GGA-PBEsol run on LiMg7 (P-6m2), Si incorporated on the Mg sublattice (Si_Mg) (site 1 of 4), substitution level 1/28 (remark: doubtful) finished: ΔE_sub = 0.26 eV